{"compound": "orthorhombic Ge1 Si5", "space_group": "Imm2, No. 44", "system": "+3.6% shear strain between [100] and [001]", "method": "DFT-PBEsol", "remark": "doubtful: the gap is so narrow that the bands may be inverted", "electron effective mass m* [m_e]": 0.28}
{"compound": "tetragonal O6 Pb2 Sn1 Ti1", "space_group": "P4mm, No. 99", "system": "-3.6% uniaxial strain along [001], other dimensions held", "method": "DFT-PBE", "electron effective mass m* [m_e]": 0.43}
{"compound": "Sc3AlO6", "space_group": "R3", "method": "DFT (LDA)", "remark": "doubtful", "electron effective mass m* [m_e]": 2.50}
{"compound": "monoclinic Mo1 S2 Se2 W1", "space_group": "Pm, No. 6", "system": "+3% biaxial strain in the (001) plane, other dimensions held", "method": "DFT (LDA)", "remark": "doubtful", "electron effective mass m* [m_e]": 0.52}